| Crystal | Space group | System | Functional | Computed electronic band gap [eV] | measured |
|---|---|---|---|---|---|
| Bi9Cd9La2 | No. 8 | - | r2SCAN meta-GGA | 0.00 | - |
| Co2La3N3 | No. 139 | - | r2SCAN meta-GGA | 0.00 | - |
| Y2(OH)2F4·3H2O | No. 12 | - | DD-r2SCANH with spin-orbit coupling | 10.27 | - |
| B2SeS2 | P21/m | - | r2SCAN+rVV10 | 1.85 | - |
| AlYBa2Se5 | No. 11 | - | HSE06 hybrid DFT | 2.15 | - |
| VNiF8 | No. 13 | - | r2SCAN+U | 1.48 | - |
| stannite CdCu2GeSe4 | No. 121 | - | r2SCAN+rVV10 | 0.17 | band gap 1.2 eV (α, stannite type) |
| MnKI4 | No. 148 | - | DFT (PBE) | 0.60 | - |
| IrLiSi | No. 43 | - | r2SCAN meta-GGA | 0.00 | - |
| BeSrSi2N4 | No. 190 | - | an optimally tuned hybrid with spin-orbit coupling | 4.91 | - |
| K2AsBr5 | I4mm | - | HSEsol | 3.34 | - |
| LaKGeSe4 | No. 4 | - | HSE06 hybrid DFT | 2.52 | - |
| TaO2I | Cmcm | - | r2SCAN+rVV10 | 0.95 | - |
| AgCl3 | No. 5 | - | DFT (PBE) | 1.07 | - |
| MgBa2F6 | No. 87 | - | r2SCAN0 | 9.96 | - |
| TiCsTe2 | No. 166 | NM calculation | r2SCAN meta-GGA | 0.00 | - |